Computed values

Formula & Space group & Functional & Average volume per atom [Å³ per atom] \\
\hline
monoclinic BaSrMgSi$_2$O$_7$ & No. 4 & DFT-r2SCAN & 14.5 \\
rhombohedral K4La3PrSe8 & R-3m & r2SCAN+rVV10 & 31.6 \\
monoclinic Nd$_3$S$_2$Cl$_5$ & No. 14 & r2SCAN+rVV10 & 25.0 \\
monoclinic BaSr$_7$Mn$_3$Ti$_5$O$_{24}$ & No. 8 & r2SCAN+U & 11.7 \\
rhombohedral CrMnFeAl & No. 160 & DFT-r2SCAN & 12.9 \\
orthorhombic Ca$_2$AgPaS$_5$ & No. 36 & r2SCAN+rVV10 & 25.0 \\
Ti3SiCN & P-3m1 & DFT-r2SCAN & 11.6 \\
tetragonal LiCdPSe$_4$ & No. 82 & r2SCAN+rVV10 & 26.4 \\